Computed values

r2SCAN+U run on Ho3CrO6 (space group R-3), (21-31)-oriented surface (remark: may be polar) finished: surface energy per unit area = 1.5 J/m2
r2SCAN+D4 run on GeTe (space group Cmcm), (010)-oriented surface finished: surface energy per unit area = 0.1 J/m2
DFT-r2SCAN run on Fe4CoAl2 (space group R3m), (0001)-oriented surface finished: surface energy per unit area = 2.3 J/m2
r2SCAN+rVV10 run on Ti5Sn2N3 (space group R-3m), (01-18)-oriented surface finished: surface energy per unit area = 1.5 J/m2
DFT-r2SCAN run on tetragonal V5Si3, (111)-oriented surface finished: surface energy per unit area = 2.7 J/m2
DFT-r2SCAN run on LuCuS2 (space group P3m1), (0001)-oriented surface (remark: may be polar) finished: surface energy per unit area = 0.5 J/m2
r2SCAN+rVV10 run on zinc blende GaSb, (311)-oriented surface finished: surface energy per unit area = 0.8 J/m2
DFT-r2SCAN run on La(CN2)F (space group Cmcm), (100)-oriented surface finished: surface energy per unit area = 0.8 J/m2
r2SCAN+rVV10 run on La2Ni7Al3 (space group P2/m), (001)-oriented surface, without spin polarization finished: surface energy per unit area = 1.6 J/m2
r2SCAN+rVV10 run on CdZnSn2As4 (space group I-4), (103)-oriented surface finished: surface energy per unit area = 0.8 J/m2
DFT-PBEsol run on V5Ga2C3 (space group R-3m), (01-15)-oriented surface finished: surface energy per unit area = 2.4 J/m2
DFT-r2SCAN run on NdCo2B2 (space group I4/mmm), (116)-oriented surface, without spin polarization finished: surface energy per unit area = 2.2 J/m2
DFT-r2SCAN run on Co3CdN (space group Pm-3m), (100)-oriented surface finished: surface energy per unit area = 1.5 J/m2
DFT-r2SCAN run on Hf8C4N3 (space group C2/m), (010)-oriented surface finished: surface energy per unit area = 1.9 J/m2
DFT-r2SCAN run on TcFe4 (space group Fmmm), (011)-oriented surface finished: surface energy per unit area = 2.6 J/m2
DFT-r2SCAN run on Co3Ir5 (space group C2/c), (010)-oriented surface finished: surface energy per unit area = 2.4 J/m2
DFT-PBEsol run on ScGe2 (space group Cmcm), (150) surface finished: surface energy per unit area = 1.2 J/m2
DFT-r2SCAN run on Ba5Ga6O14 (space group Cmc2_1), (221)-oriented surface (remark: perhaps lowered by a distortion) finished: surface energy per unit area = 0.9 J/m2
DFT-r2SCAN run on Zr2CdAl (space group P4/mmm), (221)-oriented surface finished: surface energy per unit area = 1.7 J/m2
DFT-r2SCAN run on AgZnInTe3 (space group C222_1), (130)-oriented surface finished: surface energy per unit area = 0.3 J/m2
r2SCAN+rVV10 run on Ca2Sn2As3P (space group C2), (210)-oriented surface (remark: perhaps lowered by a distortion) finished: surface energy per unit area = 0.6 J/m2
r2SCAN+rVV10 run on (XeF2)(IF5) (space group I4/m), (101) surface finished: surface energy per unit area = 0.2 J/m2
r2SCAN+rVV10 run on In2TeS5 (space group P1), (001) surface finished: surface energy per unit area = 0.2 J/m2
r2SCAN+rVV10 run on TaV3C2 (space group Imma), (010)-oriented surface finished: surface energy per unit area = 3.1 J/m2